Simulation summary

Calculations on a surface O atom (bonded to H and Ga, and to Sn of the adsorbate; donating an H bond to O; 0.4 Å below the adsorbate-free surface's top heavy atom; one of 2 alike) beside the adsorbed product of the step O-H* + O-Sn(NMe2)3* → (O)2Sn(NMe2)2* + HNMe2 (earlier: Sn(NMe2)4 binds at O-H and loses NMe2 as HNMe2) on hydroxylated β-Ga2O3(010) surface with 5.8 terminal and 5.8 bridging OH groups per nm² (coverage 0.73 per nm²) with PBEsol ΔSCF on r2SCAN+rVV10 geometries (remark: its lab check passed, but had no case like this; the product may have lower forms) yield a core-level O 1s binding energy (from the vacuum level of the adsorbate-free surface, calibrated to one measured line) of 536.73 eV and a core-level O 1s binding-energy shift (relative to the substrate's own line) of 0.96 eV.
Calculations on an O atom (bonded to 2 In and 2 Zn; to 1 In and 2 Zn without the defect; 2.71 Å from the defect) at an O vacancy holding one H (charge -1; as H on metal; the missing O was bonded to 2 In and 2 Zn; nearest metals Zn at 1.8 Å, Zn at 1.9 Å, In at 2.1 Å, In at 2.6 Å and Zn at 3.7 Å) in amorphous In-Ga-Zn-O (In:Ga:Zn = 3:1:1) with LAK on r2SCAN geometries (remark: such values missed their lab check; a learned potential made the glass; it may ionize in a larger cell; metals trap two of the electrons, and in HSE06 such forms are almost never as stable as charge +1) yield a quadrupole coupling C_Q of ¹⁷O of 4.37 MHz.
With r2SCAN-D4//ωB97X-D3(BJ), we obtain for the reactant complex of the gas-phase oxidative addition WCp2 + Cl2 → WCp2Cl2 (triplet) (remark: not checked against measurements; strong spin-orbit coupling is left out) an enthalpy at 298 K relative to the separated reactants of -11.5 kJ/mol.
With DFT (r2SCAN), we obtain for an O atom (neighbours Ga at 1.85 Å (which has 4 O), Ga at 1.87 Å (4 O), In at 2.21 Å (5 O); 3.74 Å from the defect) at an O vacancy holding one H (charge +1; as H on metal; the missing O was bonded to 1 In and 2 Ga; nearest metals Ga at 1.8 Å, Ga at 1.9 Å, In at 2.1 Å, Ga at 3.0 Å and Ga at 3.3 Å) in a-InGaO (In:Ga = 1:2) (remark: such values missed their lab check; a learned potential made the glass) a quadrupole coupling C_Q of ¹⁷O of 4.85 MHz and a field-gradient asymmetry η of 0.51.